[WC] BiMg2KRbSb in Imm2: energy of mixing from RbKMg2Bi2 and RbKMg2Sb2 in the P4mm structure = 1.521 meV/atom